Relaxed structures from a DFT study of Ga on Hf's site near the interface of amorphous HfO2 on amorphous InGa3Zn2O8

They can include metastable forms and reference structures, such as a clean host or a free molecule. Learned potentials proposed many of the starting structures, and made any amorphous part.

A periodic cell (Ga31Hf39In10O160Zn20, charge -1), relaxed in r2SCAN:
260
Lattice="11 0 0 0 11 0 0 0 25.96" pbc="T T T"
O 8.222 1.366 0.003
Ga 0.889 4.861 0.085
O 6.131 8.563 0.086
O 0.576 1.347 0.51
Ga 1.783 9.475 0.548
O 4.282 0.001 0.728
O 4.497 5.742 0.727
O 10.343 5.967 0.828
Zn 4.855 1.884 0.927
O 0.252 8.38 0.855
O 3.354 8.451 0.875
In 9.769 2.454 1.113
O 7.965 9.856 1.182
O 1.807 5.559 1.604
O 7.196 5.85 1.635
Zn 7.39 0.74 1.692
Zn 7.132 7.94 1.674
Zn 5.676 4.594 2.003
Ga 4.561 9.73 2.048
In 9.903 9.789 1.95
O 1.161 10.421 2.051
Ga 1.446 1.338 2.2
O 3.193 2.059 2.18
O 6.144 2.666 2.192
Ga 0.456 6.821 2.189
O 0.624 3.066 2.441
In 3.439 6.771 2.411
O 9.001 7.71 2.438
O 9.356 0.861 2.522
O 8.904 3.764 2.527
Ga 8.868 5.653 2.56
Zn 2.624 3.876 2.675
O 5.229 8.038 2.829
O 5.934 0.005 2.912
O 1.688 7.878 3.082
O 4.228 4.934 3.364
O 10.6 5.809 3.508
O 3.505 10.15 3.54
Zn 4.167 1.051 3.625
Zn 7.519 2.921 3.556
Ga 1.674 9.672 3.754
Ga 0.178 4.109 3.912
O 1.21 0.763 4.133
O 10.234 9.647 4.083
O 8.191 6 4.346
In 10.104 0.809 4.543
Ga 6.777 10.618 4.485
O 1.91 4.293 4.592
In 9.005 7.939 4.55
Ga 5.393 7.846 4.693
O 7.045 8.843 4.752
O 3.453 6.922 4.869
O 8.047 0.917 4.991
O 10.244 2.988 5.043
O 6.659 3.505 5.134
O 3.745 1.973 5.22
Ga 3.492 5.063 5.154
Ga 7.199 5.159 5.582
O 1.633 9.285 5.593
O 5.853 6.39 5.707
O 5.856 0.223 5.967
In 1.965 1.316 6.019
Zn 5.087 2.895 6.165
Ga 2.756 7.998 6.17
O 4.564 8.66 6.381
O 9.73 7.896 6.496
O 10.838 0.346 6.598
Zn 10.994 9.343 6.635
Ga 7.439 1.086 6.772
Ga 10.443 3.396 6.813
O 4.081 4.512 6.842
Ga 4.737 10.362 7.108
O 1.089 2.706 7.305
O 10.517 5.143 7.316
O 7.912 5.188 7.311
O 3.034 0.023 7.388
Zn 5.66 7.212 7.406
O 6.307 2.301 7.589
O 9.1 2.314 7.594
Ga 9.114 6.602 7.646
O 2.028 7.395 7.736
O 8.302 10.745 7.806
Ga 9.918 0.619 8.222
O 7.392 7.634 8.241
Zn 0.923 5.849 8.304
O 5.765 10.391 8.622
In 7.689 3.582 8.686
O 0.389 9.784 8.659
Ga 4.204 4.642 8.777
O 4.543 6.631 8.885
Ga 7.437 9.405 8.867
Ga 2.183 10.321 8.876
Zn 1.758 2.645 9.028
Zn 5.451 1.515 9.187
O 3.762 2.847 9.156
O 10.197 6.881 9.238
Ga 2.85 7.367 9.468
O 6.003 4.592 9.604
O 2.368 5.44 9.62
O 3.449 9.162 9.563
O 1.934 0.757 9.956
Ga 10.718 8.668 10.018
O 9.905 0.982 10.053
O 7.171 2.018 10.089
O 8.939 9.305 10.14
In 6.313 6.619 10.191
O 8.861 4.138 10.456
O 6.413 8.813 10.491
O 1.339 7.814 10.618
Ga 9.549 5.851 10.7
Ga 4.852 9.873 10.668
O 4.828 0.695 10.798
O 1.128 3.12 10.768
Ga 8.301 0.905 11.022
Zn 0.492 0.418 11.145
In 3.29 1.976 11.216
O 8.133 6.834 11.194
Ga 1.839 4.777 11.435
Zn 7.196 3.448 11.54
O 3.537 3.997 11.715
O 10.97 5.303 11.704
Ga 7.944 8.779 11.697
O 5.053 6.667 11.862
O 0.077 9.579 11.869
In 10.247 3.131 12.033
O 7.681 10.652 12.213
O 4.492 9.351 12.38
O 8.317 2.083 12.507
Ga 4.726 5.048 12.544
Ga 1.122 8.011 12.508
O 10.931 1.265 12.801
O 2.104 6.293 12.841
O 2.748 0.892 12.906
O 6.25 4.136 12.975
Zn 5.672 8.044 13.183
O 1.261 3.686 13.331
O 10.573 7.372 13.416
O 7.578 8.212 13.39
Zn 10.349 10.394 13.465
Zn 3.43 10.192 13.631
O 9.688 4.184 13.826
Hf 0.244 5.488 13.896
Hf 7.383 0.788 14.084
Hf 1.507 1.89 14.104
O 2.083 8.593 14.068
O 4.315 5.224 14.396
Zn 8.902 7.394 14.541
O 5.688 2.015 14.695
Hf 3.168 6.899 14.725
O 8.908 10.661 14.723
Hf 5.784 4.008 15.048
O 4.905 7.923 14.961
O 0.551 10.848 15.042
O 6.101 10.593 15.24
O 8.407 2.114 15.338
O 1.665 5.631 15.393
O 2.961 2.373 15.489
O 3.286 10.533 15.525
O 7.376 5.032 15.609
O 10.087 5.911 15.641
O 0.274 2.282 15.703
Hf 9.186 4.022 15.856
Hf 9.912 0.848 16.094
Hf 4.578 0.959 16.104
O 7.947 7.843 16.16
Hf 1.538 9.458 16.159
Hf 6.158 8.842 16.41
O 2.686 7.665 16.606
O 10.983 8.089 16.699
O 5.405 3.962 17.025
Hf 1.806 2.99 17.139
O 10.975 4.125 17.117
Hf 0.696 6.202 17.113
O 5.488 7.175 17.55
O 10.135 10.366 17.458
O 5.936 1.209 17.572
Hf 9.123 8.483 17.735
O 8.461 4.269 17.75
Hf 6.874 5.612 17.805
O 9.509 1.833 17.856
O 3.489 1.876 17.869
O 4.927 9.712 17.868
O 7.491 9.702 17.852
O 2.11 10.095 17.892
O 2.199 4.804 18.037
Hf 3.689 8.069 18.436
O 1.041 1.756 18.509
O 8.247 6.848 18.695
Hf 5.26 2.836 18.787
Hf 10.079 3.645 18.957
O 10.773 5.76 18.953
O 1.661 7.5 18.989
Hf 10.06 0.395 19.221
Hf 6.405 10.942 19.186
Hf 2.683 0.498 19.306
O 6.13 4.731 19.436
O 10.139 8.459 19.533
O 6.915 2.097 19.747
O 3.849 6.449 19.662
Hf 1.767 5.581 19.945
O 4.63 0.947 19.953
O 3.277 9.451 20.047
O 8.343 10.807 20.069
O 0.756 10.805 20.202
O 8.896 4.559 20.316
O 9.885 2.049 20.401
O 4.175 3.462 20.418
O 0.74 3.841 20.381
Hf 9.447 6.556 20.497
Hf 0.966 8.774 20.491
O 6.115 9.746 20.855
O 2.369 1.564 21.122
Hf 7.541 3.322 21.219
Hf 4.739 5.349 21.192
O 0.408 6.819 21.289
O 8.033 7.732 21.337
Hf 0.537 2.137 21.557
O 2.669 5.601 21.741
Hf 8.069 9.757 21.846
Hf 4.382 9.082 21.853
Hf 4.196 2.044 22.008
O 6.637 4.971 21.977
O 5.258 7.207 22.031
O 10.147 9.492 21.967
O 2.32 8.455 22.063
O 6.201 2.222 22.453
O 4.311 10.993 22.524
O 9.143 5.79 22.554
O 8.77 2.808 22.747
O 4.243 4.005 22.889
Hf 7.238 6.728 22.966
Hf 1.699 6.809 23.071
O 0.545 3.3 23.151
O 0.346 0.77 23.292
O 8.089 0.163 23.355
O 7.091 8.769 23.455
Ga 10.826 10.013 23.603
Hf 9.75 4.283 23.753
O 3.201 1.733 23.975
O 0.63 8.329 24.044
O 4.196 8.941 24.015
Hf 7.252 2.039 24.247
O 0.297 5.824 24.385
O 3.101 6.328 24.422
O 5.812 5.998 24.489
Hf 4.009 10.9 24.575
Hf 1.287 1.97 24.719
O 6.029 0.375 24.837
O 8.076 3.92 24.849
Hf 4.155 4.424 24.799
O 8.388 6.83 24.808
O 9.567 9.485 24.946
Hf 7.517 9.963 25.057
O 2.027 10.594 25.099
Hf 10.214 7.453 25.243
Hf 4.613 7.457 25.338
O 5.476 3.014 25.374
O 10.685 3.499 25.5
O 2.325 3.754 25.46
Zn 7.297 5.411 25.735

A periodic cell (Ga31Hf39In10O160Zn20, charge -1), relaxed in HSE06:
260
Lattice="11 0 0 0 11 0 0 0 25.96" pbc="T T T"
O 6.275 8.476 0.004
O 5.101 3.471 0.061
Ga 0.736 4.886 0.14
O 0.668 1.359 0.407
Ga 1.729 9.345 0.525
O 4.23 0.031 0.702
O 4.357 5.976 0.699
O 0.56 7.943 0.725
O 10.174 5.864 0.921
O 3.406 8.549 0.912
Zn 4.661 1.899 1.092
In 9.724 2.39 1.093
O 7.527 10.031 1.462
O 7.093 5.762 1.582
Zn 7.205 0.907 1.707
O 1.727 5.451 1.658
Zn 6.968 7.903 1.767
Zn 5.569 4.465 1.881
In 9.627 9.818 1.883
O 0.932 10.316 1.922
Ga 4.408 9.778 2.126
Ga 1.335 1.242 2.178
Ga 0.435 6.735 2.229
O 3.061 1.986 2.292
O 6.211 2.485 2.26
O 0.512 2.98 2.43
In 3.382 6.773 2.421
O 8.89 7.75 2.35
O 9.348 0.858 2.509
O 8.864 3.71 2.523
Ga 8.79 5.593 2.464
Zn 2.515 3.825 2.686
O 5.156 8.048 2.869
O 1.629 7.799 3.139
O 5.609 10.992 3.091
O 4.16 4.876 3.305
O 10.494 5.788 3.53
O 3.211 10.121 3.492
Zn 7.522 2.903 3.634
Ga 1.4 9.597 3.72
Zn 3.969 0.954 3.775
Ga 0.07 4.065 3.877
O 10.23 9.582 3.991
O 1.094 0.694 4.106
O 8.075 6 4.248
In 10.028 0.767 4.521
In 8.981 7.885 4.482
Ga 6.684 10.588 4.477
O 1.811 4.283 4.571
Ga 5.391 7.814 4.703
O 7.037 8.827 4.729
O 3.438 6.87 4.868
O 7.985 0.869 4.979
O 10.177 2.951 5.046
Ga 3.412 5.018 5.115
O 6.597 3.504 5.16
O 3.619 1.919 5.345
Ga 7.17 5.158 5.559
O 1.542 9.242 5.59
O 5.85 6.394 5.741
O 5.828 0.188 6.009
In 1.845 1.169 6.036
Ga 2.719 7.991 6.115
Zn 5.022 2.87 6.188
O 4.527 8.649 6.349
O 9.678 7.85 6.443
O 10.755 0.278 6.578
Zn 10.955 9.274 6.69
Ga 7.391 1.049 6.769
Ga 10.422 3.373 6.804
O 4.023 4.507 6.817
Ga 4.703 10.325 7.129
O 1.003 2.577 7.329
O 10.527 5.11 7.311
O 7.933 5.16 7.269
Zn 5.638 7.229 7.418
O 2.988 10.941 7.394
O 6.29 2.282 7.593
O 9.065 2.306 7.585
Ga 9.112 6.571 7.624
O 2.042 7.388 7.716
O 8.264 10.743 7.83
Ga 9.873 0.639 8.2
Zn 0.927 5.86 8.272
O 7.383 7.613 8.256
O 5.739 10.336 8.634
In 7.673 3.579 8.669
Ga 4.203 4.651 8.748
O 0.403 9.754 8.669
O 4.542 6.632 8.9
Ga 7.434 9.381 8.876
Ga 2.182 10.29 8.914
Zn 1.782 2.625 9.007
Zn 5.466 1.511 9.197
O 3.766 2.861 9.155
O 10.195 6.869 9.209
Ga 2.847 7.357 9.45
O 6.011 4.615 9.55
O 2.371 5.433 9.598
O 3.442 9.143 9.613
O 1.958 0.75 9.964
O 9.899 0.968 10.03
Ga 10.729 8.649 10.018
O 7.177 2.037 10.104
O 8.962 9.284 10.141
In 6.328 6.617 10.191
O 8.882 4.137 10.436
O 6.44 8.814 10.505
O 1.337 7.793 10.611
Ga 9.567 5.845 10.68
Ga 4.869 9.865 10.671
O 4.826 0.688 10.784
O 1.139 3.118 10.753
Ga 8.316 0.927 11.024
Zn 0.482 0.431 11.115
In 3.309 1.981 11.201
O 8.152 6.823 11.177
Ga 1.857 4.772 11.401
Zn 7.259 3.467 11.553
O 3.553 4.003 11.704
O 0.004 5.318 11.681
Ga 7.974 8.783 11.688
O 5.101 6.666 11.875
O 0.133 9.595 11.865
In 10.295 3.151 12.031
O 7.722 10.67 12.219
O 4.548 9.367 12.396
O 8.381 2.098 12.503
Ga 4.732 5.055 12.542
Ga 1.173 8.033 12.5
O 10.996 1.288 12.793
O 2.152 6.325 12.838
O 2.821 0.929 12.919
O 6.262 4.143 12.958
Zn 5.724 8.054 13.192
O 1.307 3.719 13.307
O 10.629 7.398 13.399
O 7.633 8.218 13.373
Zn 10.462 10.412 13.482
Zn 3.48 10.219 13.638
O 9.744 4.225 13.793
Hf 0.31 5.526 13.871
Hf 7.465 0.781 14.095
Hf 1.558 1.923 14.082
O 2.137 8.627 14.075
O 4.372 5.255 14.399
Zn 8.95 7.407 14.525
O 5.781 2.041 14.686
Hf 3.229 6.938 14.723
O 9.006 10.679 14.725
Hf 5.853 4.039 15.026
O 4.968 7.951 14.982
O 0.659 10.895 15.065
O 8.495 2.123 15.329
O 6.18 10.618 15.28
O 1.729 5.666 15.381
O 3.025 2.413 15.456
O 7.447 5.042 15.592
O 10.152 5.944 15.613
O 3.393 10.564 15.553
O 0.323 2.341 15.671
Hf 9.278 4.041 15.815
Hf 10 0.875 16.091
Hf 4.655 1.024 16.081
O 8.001 7.906 16.144
Hf 1.642 9.5 16.198
Hf 6.21 8.851 16.457
O 2.765 7.7 16.609
O 0.068 8.131 16.685
O 5.493 3.942 17.012
Hf 1.888 3.086 17.082
O 0.051 4.17 17.085
Hf 0.767 6.243 17.102
O 5.561 7.117 17.541
O 10.228 10.39 17.451
O 5.953 1.166 17.601
O 8.565 4.265 17.699
Hf 9.192 8.52 17.703
O 3.554 1.978 17.847
Hf 6.964 5.567 17.788
O 9.582 1.828 17.859
O 7.571 9.736 17.882
O 2.238 10.141 17.93
O 2.256 4.87 18.016
O 5.039 9.6 18.02
O 1.129 1.872 18.46
Hf 3.783 7.984 18.473
O 8.321 6.863 18.65
Hf 5.329 2.825 18.791
Hf 10.17 3.647 18.92
O 10.835 5.787 18.93
O 1.729 7.49 18.953
Hf 10.095 0.389 19.232
Hf 2.687 0.641 19.264
Hf 6.454 10.929 19.251
O 6.331 4.62 19.413
O 10.197 8.519 19.504
O 3.907 6.338 19.677
O 6.953 2.037 19.766
O 4.63 0.931 19.93
Hf 1.809 5.628 19.948
O 8.42 10.796 20.126
O 0.859 10.852 20.114
O 8.952 4.545 20.243
O 3.307 9.23 20.164
O 9.995 2.056 20.363
O 0.799 3.911 20.364
Hf 9.492 6.559 20.429
Hf 1.018 8.826 20.444
O 4.34 3.511 20.49
O 6.213 9.848 21.02
O 2.41 1.714 21.091
Hf 7.503 3.427 21.131
O 0.457 6.885 21.241
Hf 4.689 5.41 21.35
O 8.119 7.788 21.311
Hf 0.565 2.246 21.57
O 2.659 5.776 21.805
Hf 4.499 9.198 21.852
O 10.401 9.621 21.929
Hf 8.366 9.741 21.918
O 6.619 5.025 21.991
O 5.323 7.299 22.016
Hf 4.206 2.117 22.066
O 2.024 8.799 22.326
O 9.166 5.795 22.389
O 4.222 0.095 22.531
O 6.228 2.248 22.451
O 8.784 2.897 22.646
Hf 7.307 6.765 22.936
O 4.198 4.04 22.981
O 0.433 3.423 23.147
Hf 1.52 6.883 23.138
O 0.609 0.837 23.188
Ga 0.728 9.963 23.332
O 8.306 0.122 23.433
O 7.526 8.722 23.602
Hf 9.597 4.416 23.813
Hf 7.475 1.869 24.047
O 0.231 8.28 24.024
O 4.38 9.043 23.969
O 3.192 1.79 24.107
O 0.246 5.826 24.444
O 3.024 6.536 24.404
O 5.75 6.059 24.458
Hf 4.008 10.956 24.595
Hf 1.236 2.173 24.675
O 8.492 6.312 24.681
O 6.027 0.454 24.751
O 7.957 3.716 24.843
Hf 3.996 4.628 24.88
O 1.988 10.243 24.9
Hf 4.63 7.56 25.343
Hf 7.518 10.023 25.254
O 2.189 3.901 25.408
Hf 10.053 7.435 25.394
O 10.574 3.498 25.506
Zn 7.114 5.227 25.69
O 9.377 9.294 25.765
O 8.256 1.194 25.907

A periodic cell (Ga31Hf39In10O160Zn20, charge -1), relaxed in HSE06:
260
Lattice="11 0 0 0 11 0 0 0 25.96" pbc="T T T"
O 8.208 1.393 0.024
Ga 0.891 4.877 0.063
O 6.118 8.587 0.099
O 0.563 1.355 0.517
Ga 1.776 9.496 0.552
O 4.309 0.02 0.728
O 4.485 5.768 0.717
O 10.372 6 0.794
O 0.233 8.42 0.84
Zn 4.866 1.903 0.93
O 3.347 8.473 0.864
In 9.766 2.464 1.119
O 8.032 9.813 1.139
O 1.802 5.56 1.596
O 7.199 5.862 1.638
Zn 7.445 0.663 1.684
Zn 7.155 7.934 1.653
Zn 5.645 4.641 2.011
Ga 4.58 9.741 2.034
In 9.923 9.774 1.992
O 1.161 10.427 2.071
Ga 1.425 1.345 2.208
O 3.162 2.07 2.178
O 6.052 2.726 2.24
Ga 0.44 6.815 2.181
In 3.42 6.792 2.387
O 9.366 0.854 2.523
O 0.599 3.056 2.456
O 8.872 3.766 2.517
O 9.013 7.692 2.473
Ga 8.847 5.651 2.604
Zn 2.608 3.89 2.671
O 5.2 8.045 2.831
O 5.977 0.003 2.892
O 1.677 7.888 3.055
O 4.19 4.982 3.362
Zn 7.469 2.944 3.539
O 10.597 5.782 3.485
O 3.529 10.177 3.525
Zn 4.16 1.092 3.607
Ga 1.721 9.68 3.747
Ga 0.175 4.1 3.923
O 10.157 9.664 4.111
O 1.196 0.76 4.151
O 8.201 6.001 4.384
Ga 6.769 10.625 4.489
In 10.091 0.812 4.552
O 1.902 4.295 4.595
In 8.96 7.957 4.573
Ga 5.362 7.849 4.691
O 7.011 8.848 4.747
O 3.434 6.943 4.884
O 8.039 0.912 5.005
O 10.247 2.984 5.056
O 6.651 3.524 5.144
O 3.742 1.964 5.235
Ga 3.467 5.09 5.15
Ga 7.187 5.17 5.606
O 1.615 9.276 5.57
O 5.846 6.406 5.708
O 5.845 0.228 5.964
In 1.959 1.33 6.016
Zn 5.076 2.915 6.168
Ga 2.745 8.016 6.181
O 4.547 8.676 6.38
O 9.714 7.898 6.5
O 10.809 0.349 6.609
Zn 10.979 9.356 6.627
Ga 7.415 1.088 6.772
Ga 10.439 3.4 6.822
O 4.064 4.531 6.833
Ga 4.724 10.374 7.104
O 1.075 2.689 7.312
O 10.517 5.144 7.319
O 7.912 5.194 7.326
O 3.015 0.019 7.378
Zn 5.649 7.234 7.406
O 6.304 2.309 7.593
O 9.092 2.338 7.61
Ga 9.113 6.604 7.65
O 2.026 7.404 7.739
O 8.277 10.766 7.816
Ga 9.886 0.645 8.214
O 7.381 7.646 8.237
Zn 0.913 5.873 8.306
O 5.752 10.393 8.613
In 7.677 3.592 8.698
O 0.401 9.772 8.661
Ga 4.2 4.661 8.768
O 4.534 6.648 8.89
Ga 7.427 9.409 8.863
Ga 2.178 10.332 8.878
Zn 1.767 2.649 9.03
Zn 5.453 1.531 9.197
O 3.76 2.87 9.162
O 10.187 6.878 9.243
Ga 2.843 7.378 9.467
O 5.996 4.622 9.575
O 2.365 5.449 9.617
O 3.434 9.174 9.573
O 1.935 0.767 9.959
O 9.89 0.974 10.044
Ga 10.717 8.67 10.012
O 7.163 2.045 10.109
O 8.936 9.3 10.131
In 6.303 6.629 10.19
O 8.857 4.144 10.466
O 6.408 8.824 10.483
O 1.333 7.809 10.619
Ga 9.541 5.852 10.707
Ga 4.844 9.88 10.663
O 4.81 0.699 10.787
O 1.117 3.134 10.768
Ga 8.299 0.928 11.025
Zn 0.476 0.42 11.13
In 3.289 1.983 11.214
O 8.123 6.839 11.174
Ga 1.835 4.786 11.423
Zn 7.236 3.467 11.576
O 3.523 3.994 11.723
O 10.965 5.306 11.709
Ga 7.938 8.795 11.678
O 5.069 6.649 11.868
O 0.078 9.576 11.86
In 10.272 3.138 12.055
O 7.681 10.672 12.206
O 4.498 9.352 12.371
O 8.35 2.088 12.512
Ga 4.719 5.038 12.548
Ga 1.119 8.007 12.503
O 10.961 1.27 12.8
O 2.1 6.291 12.839
O 2.774 0.913 12.909
O 6.231 4.117 12.989
Zn 5.678 8.045 13.175
O 1.256 3.685 13.343
O 10.58 7.372 13.418
O 7.586 8.225 13.363
Zn 10.376 10.407 13.464
Zn 3.431 10.195 13.617
O 9.694 4.188 13.831
Hf 0.251 5.49 13.897
Hf 7.401 0.787 14.091
Hf 1.529 1.893 14.11
O 2.089 8.59 14.057
O 4.312 5.224 14.397
Zn 8.908 7.423 14.524
O 5.71 2.015 14.717
Hf 3.173 6.904 14.72
O 8.924 10.67 14.719
O 4.915 7.916 14.956
O 0.556 10.833 15.048
Hf 5.77 4.006 15.062
O 6.115 10.594 15.242
O 8.438 2.112 15.342
O 1.669 5.648 15.389
O 2.986 2.381 15.492
O 3.29 10.54 15.515
O 7.366 5.021 15.62
O 10.096 5.907 15.641
O 0.321 2.254 15.723
Hf 9.179 4.034 15.854
Hf 9.93 0.845 16.098
Hf 4.589 0.949 16.109
O 7.963 7.859 16.148
Hf 1.557 9.449 16.157
Hf 6.164 8.834 16.41
O 2.705 7.672 16.599
O 10.996 8.086 16.705
O 5.411 3.966 17.043
Hf 1.817 2.98 17.142
O 10.976 4.114 17.109
Hf 0.691 6.19 17.108
O 10.117 10.363 17.464
O 5.942 1.203 17.579
O 5.505 7.169 17.551
Hf 9.127 8.478 17.734
O 8.47 4.264 17.751
Hf 6.875 5.593 17.819
O 9.532 1.828 17.861
O 3.498 1.867 17.865
O 4.93 9.703 17.856
O 7.485 9.682 17.859
O 2.118 10.091 17.887
O 2.19 4.803 18.028
Hf 3.698 8.058 18.435
O 1.059 1.751 18.516
O 8.254 6.839 18.691
Hf 5.265 2.821 18.796
Hf 10.091 3.639 18.958
O 10.782 5.748 18.955
O 1.675 7.491 18.985
Hf 10.07 0.394 19.224
Hf 6.408 10.932 19.183
Hf 2.687 0.491 19.303
O 6.149 4.705 19.453
O 10.147 8.44 19.526
O 3.854 6.428 19.651
O 6.915 2.086 19.76
O 4.633 0.942 19.947
Hf 1.771 5.578 19.938
O 3.295 9.44 20.038
O 8.348 10.8 20.059
O 0.771 10.793 20.188
O 8.906 4.548 20.315
O 9.91 2.04 20.403
O 4.186 3.457 20.423
O 0.749 3.837 20.38
Hf 9.451 6.55 20.491
Hf 0.969 8.765 20.478
O 6.124 9.749 20.857
O 2.379 1.558 21.119
Hf 7.526 3.337 21.215
Hf 4.734 5.348 21.198
O 0.415 6.82 21.282
O 8.048 7.734 21.34
Hf 0.554 2.136 21.557
O 2.671 5.606 21.735
Hf 8.071 9.757 21.835
Hf 4.388 9.088 21.853
O 10.155 9.502 21.938
Hf 4.199 2.043 22.011
O 6.63 4.983 21.982
O 5.255 7.211 22.022
O 2.326 8.456 22.046
O 6.201 2.236 22.46
O 9.138 5.786 22.548
O 4.319 10.997 22.527
O 8.755 2.819 22.744
O 4.238 4.009 22.885
Hf 7.239 6.732 22.96
Hf 1.707 6.819 23.061
O 0.537 3.287 23.157
O 8.089 0.162 23.349
O 0.366 0.765 23.29
O 7.08 8.773 23.439
Ga 10.826 10.014 23.571
Hf 9.752 4.281 23.749
O 3.204 1.735 23.972
O 0.65 8.345 24.034
O 4.191 8.953 24.012
Hf 7.25 2.048 24.247
O 0.3 5.833 24.359
O 3.107 6.339 24.414
O 5.815 6.014 24.493
Hf 4.021 10.91 24.578
Hf 1.292 1.966 24.727
O 6.043 0.378 24.832
O 8.084 3.924 24.848
Hf 4.155 4.437 24.789
O 8.393 6.846 24.798
O 9.561 9.474 24.88
Hf 7.524 9.955 25.029
O 2.046 10.632 25.128
Hf 10.224 7.47 25.222
Hf 4.613 7.471 25.334
O 5.473 3.03 25.366
O 2.325 3.763 25.447
O 10.685 3.51 25.506
Zn 7.316 5.423 25.732
